Simulation summary

According to HSE06, the complex formed by a W substitutional on Hf and the H interstitial in ordered Hf0.5Zr0.5O2 in Pc (polar orthorhombic phase, Hf and Zr in alternate (001) planes, charge 0, spin 1/2, about C1 symmetry, nucleus: W with 1 H at 1.65 Å and 7 O at 2.05 to 2.22 Å, part of the defect and with the most spin) (remark: transition-metal guests' couplings missed their lab check; much of the isotropic part may be the PAW potential's error; the PAW potential made test molecules' isotropic parts too large; the orbital term is left out, and may be large; the isotropic part lacks core polarization; in a test radical the isotropic part was over 25% off the all-electron value) has an A_iso(¹⁸³W) of -215 MHz.